Computed values

Within r2SCAN meta-GGA, ScZrBi (P4/nmm) is found to have a mean density of states in a window of roughly ±0.2 eV centred on E_F of 0.861 states/eV per atom. Within DFT (PBEsol), the (11-20) trigonal CoO6PbRu surface (P312) (10.1 Å film) is found to have a surface energy σ of 0.85 J/m². Within r2SCAN+rVV10, phosphorus substituting for selenium (next to 1 Ti and 2 W) in orthorhombic MoSe8TiW2 (Pmm2) (1 in 16) is found to have a cell length a of 3.334 Å, a lattice constant b of 12.92 Å, a c of 5.807 Å, an average of the 3 shortest interatomic distances from the doping site of 2.399 Å and a relative change in volume per atom of -0.546 %. Within r2SCAN meta-GGA, the (10-11) hexagonal TaTi2 surface (P6/mmm) (9.1 Å film) (remark: doubtful: the cells may differ in a second way, such as a distortion that only some of them made, so their differences needn't come from the stated change) is found to have a shortest nearest-neighbor distance of 2.661 Å. Within r2SCAN meta-GGA, the (010) monoclinic Mn3O6Re surface (P21/c) (7.8 Å film) (remark: not the ground state; doubtful) is found to have a net magnetic moment μ of 1.27 μB per atom. Within DFT-LDA, the (010) orthorhombic Bi2Ca3HNa surface (Immm) (9.4 Å film) (remark: doubtful: it includes the strain energy of another functional's geometry) is found to have a surface energy σ of 0.78 J/m². Within HSE06 hybrid DFT, monoclinic O6Sn2V (C2/m) is found to have a conduction-band effective mass of 3.05 m₀. Nickel substituting for iridium (site 1 of 2) in orthorhombic B4Ir4RhY2 (Fmmm) (1 in 12) was studied in HSE06 hybrid DFT, where its ΔE_sub equals 1.33 eV. tetragonal N2VZr (P4/mmm) was studied in DFT (PBEsol) (remark: doubtful: two programs disagree under PBEsol), where its energy of mixing ΔE_mix (reference states: ZrN and VN, both in space group Fm-3m) equals 152.2 meV atom⁻¹. the (0001) rhombohedral Mo2V2W surface (R-3m) (4.4 Å film) was studied in HSE06 hybrid DFT, where its computed E_g equals 0.00 eV. the (110) monoclinic BK3P2 surface (C2/c) (6.2 Å film) was studied in HSE06 hybrid DFT, where its surface energy σ equals 0.24 J/m². Within HISS, the (100) tetragonal Cu3SbTe4 surface (I-42m) (12.1 Å film) (remark: doubtful: it includes the strain energy of another functional's geometry) is found to have a surface energy σ of 0.53 J/m². the (100) tetragonal GaIr2Ti surface (I4/mmm) (6.1 Å film) was studied in HSE06 hybrid DFT, where its work function φ equals 4.56 eV. Within HSE06 hybrid DFT, tin substituting for molybdenum in CGaMo2 MAX phase (P63/mmc) (1 in 16) is found to have a ΔE_sub of 3.61 eV. Within DFT-LDA, boron substituting for sulfur in a sheet of CoSTe (1 in 12) (remark: doubtful) is found to have a work function φ of 4.66 eV. A neutral B interstitial in LaAg5 (F-43m) (24-atom cell) was studied in DFT (PBEsol), where its mean density of states in a window of roughly ±0.4 eV centred on E_F equals 0.457 states/eV per atom.